Computed values

- gas-phase abstraction reaction between Rh(Me-amd)(CO)2 and hydrogen atoms producing Rh(CH3NC(CH2)NCH3)(CO)2 plus H2, Me-amd: N,N'-dimethylacetamidinate: ωB97X-D3(BJ) molar reaction entropy ΔrS at T = 298 K and p = 1 bar 14.0 J/(mol K)
- OH-terminated α-quartz SiO2(0001) (geminal silanols, 9.7 OH/nm²), etch step (*O)2SiF(OH) + HF(g) + NH3(g) → (*O)2SiF2 + H2O(g) + NH3(g) (HF replacing OH, with NH3 as the proton's relay), 1.44 nm² slab model: HSE06-D3(BJ)//r2SCAN+rVV10 with a CCSD(T) cluster correction (remark: not checked against measurements; a proton is already shared or passed in the adsorbed state) co-adsorption energy of the two reactant molecules (negative if bound) -1.15 eV